Simulation summary

| Compound | Space group | System | Theory | Burgers vector magnitude of the slip [Å] |
|---|---|---|---|---|
| Cd1 Te1 | F-43m | shear displacement of 1/6[11-2] across the (111) slip plane, twinning GSFE path, glide set, starting from a crystal with an intrinsic stacking fault on the adjacent plane | r²SCAN | 2.677 |
| HfB2 | P6/mmm | slip by 1/3[11-20] on (0001), between atomic planes 1.74 Å apart | r²SCAN | 3.136 |
| CdSe | P63mc | slip by 1/3[-12-10] on (10-10), between atomic planes 2.51 Å apart | r²SCAN | 4.340 |
| C1 Si1 | F-43m | shear displacement of 1/2[1-10] across the (111) slip plane, shuffle set, n = 10×10²⁰ cm⁻³ | r²SCAN | 3.080 |
| BAs | F-43m | slip by 1/6[11-2] on (111), in the glide set, with 10×10²⁰ free holes per cm³ | r²SCAN | 1.953 |
| Ir | Fm-3m | shear displacement of 1/6[11-2] across the (111) slip plane, εxx = εyy = −2%, with x and y in the plane | r²SCAN | 1.538 |
| Ga1 Sb1 | F-43m | shear displacement of 1/6[11-2] across the (111) slip plane, glide-set plane, 2% in-plane biaxial tension | r²SCAN | 2.554 |
| Cd1 S1 | P63mc | shear displacement of 1/3[-12-10] across the (10-10) slip plane, cut at d = 2.35 Å, in-plane biaxial strain ε∥ = +2% (tension positive) | r²SCAN | 4.247 |
| Pt1 Si1 | Pnma | slip on (101) with slip vector [010], slip between adjacent atomic layers 1.53 Å apart, cell setting with b < a < c | r²SCAN | 3.610 |
| O1 Zn1 | P63mc | shear displacement of 1/3[1-100] across the (0001) slip plane, glide set, n = 2×10²⁰ cm⁻³ | r²SCAN | 1.868 |
| As1 Ga1 | F-43m | shear displacement of 1/6[11-2] across the (111) slip plane, glide set, free-hole concentration of 2×10²⁰ cm⁻³ | r²SCAN | 2.314 |
| Si2 Ta1 | P6222 | shear displacement of 1/3[2-1-10] across the (01-10) slip plane, d = 0.66 Å between the atomic planes on either side of the cut | r²SCAN | 4.776 |
| Re | P63/mmc | slip by 1/3[1-100] on (0001), under 3% compressive strain along the plane's normal, counting the work against that constant stress | r²SCAN | 1.593 |
| S1 Zn1 | F-43m | shear displacement of 1/2[1-10] across the (111) slip plane, shuffle set, n = 2×10²⁰ cm⁻³ | r²SCAN | 3.812 |
| Zr | P63/mmc | shear displacement of 1/3[1-100] across the (0001) slip plane, biaxially stretched by 2% in the plane | r²SCAN | 1.911 |
| Ni1 Si2 | Fm-3m | shear displacement of 1/2[1-10] across the (111) slip plane, interplanar spacing at the slip plane 1.55 Å, 3% compressive strain normal to the slip plane, work against the constant normal stress included | r²SCAN | 3.809 |